When Ti2FePt (space group No. 123) is calculated with DFT (r2SCAN), the worst-axis resistivity scaling figure of merit ρ0 × λ is 48.2 ×10⁻¹⁶ Ω m².

When Y4IrAl12 (space group No. 229) is calculated with DFT (r2SCAN), the unscreened Drude plasma energy is 3.52 eV, the energy of the lowest-lying plasmon is 15.33 eV, the percentage of solar radiation absorbed by an opaque slab is 40 %, the daylight transmittance of a 10 nm film is 18 % and the average imaginary part of the interband relative permittivity (800–2500 nm) is 43.

When Tl2WBr4Cl2 (space group No. 12) is calculated with r2SCAN+U+rVV10, the average spin moment ms per W site including the moments it induces is 2 μB.

We ran r2SCAN+U on Tl3PuBr6 (space group No. 14) and found that its magnitude of ms(Pu) with SOC is 4.64 μB and its total spin mag. moment incl. SO coupling is 4.85 μB per formula unit.